Calculated properties

* ordered Hf0.5Zr0.5O2 (Pc, No. 7), point defect Sc_{Hf}, polar orthorhombic phase, Hf and Zr in alternate (001) planes, charge +1, spin 1, about C1 symmetry, nucleus: Hf with 7 O at 2.02 to 2.25 Å, 2.25 Å from the atom with the most spin: DD-PBE0 on HSE06 geometries (remark: a lower, rearranged state exists; the isotropic part lacks core polarization) isotropic hyperfine coupling constant of ¹⁷⁷Hf -7.50 MHz, ¹⁷⁷Hf anisotropic hyperfine parameter b (A∥ = a + 2b) 0.35 MHz
* monoclinic hafnium oxide (P2_1/c, No. 14), Al_{Hf}-Lu_{Hf} associate, charge -1, spin 1/2, about C1 symmetry, nucleus: Hf with 7 O at 2.07 to 2.21 Å, 3.17 Å from the atom with the most spin: r2SCAN on HSE06 geometries (remark: this charge is never the stable one; the isotropic part lacks core polarization) isotropic hyperfine coupling constant of ¹⁷⁷Hf -8.83 MHz, ¹⁷⁷Hf anisotropic hyperfine parameter b (A∥ = a + 2b) -0.39 MHz
* HfSiO4 (I41/amd), Ge on Hf's site, charge +1, spin 1/2, about C1 symmetry, nucleus: Hf with 8 O at 2.06 to 2.37 Å, 2.16 Å from the atom with the most spin: HSE06 hybrid DFT (remark: the isotropic part lacks core polarization) isotropic hyperfine coupling constant of ¹⁷⁷Hf -16.5 MHz, ¹⁷⁷Hf anisotropic hyperfine parameter b (A∥ = a + 2b) 0.51 MHz